Compound & Space group & Theory & Theoretical lowest direct band-gap energy E$_{dir}$ [eV] \\
\hline
potassium thallium indium bromide K$_{2}$TlInBr$_{4}$ & P2/m, No. 10 & evGW@r²SCAN & 5.071 \\
lead mercury tin selenide Pb$_{2}$HgSn$_{3}$Se$_{6}$ & C2/m, No. 12 & rSCAN & 0.533 \\